First-principles data

Q: What does DFT-PBE give for Cu₂SeTe (P-6m2, No. 187)?
A: The calculated density is 7.258 g/cm³, the mean nearest-neighbor separation is 2.641 Å, the a is 4.052 Å, the c is 5.370 Å and the avg. NN distance at the Cu site (7 neighbors) is 2.681 Å.

Q: What does DFT (LDA) give for Ge₅SSe₂Te₂ (Cm, No. 8) (-4.5% biaxial strain in (001), no Poisson relaxation)?
A: The E_strain is 36.89 meV atom⁻¹ and the direction-averaged in-plane stress σ_ip (positive for tension) is -6.392 GPa.

Q: What does DFT-PBEsol give for LiAuSn₂ (P-3m1, No. 164) (-1.5% strain applied along the [0001] axis)?
A: The average DOS within approximately ±0.2 eV of the Fermi level is 0.350 states/eV per atom, the ⟨v_F⟩ is 9.938 10⁵ m/s and the uniaxial stress (+ tensile, − compressive) is -0.962 GPa.

Task: estimate the DFT-PBEsol result for K2Sb2TiS6 (P-3).
Answer: C33 51.15 GPa and C44 11.87 GPa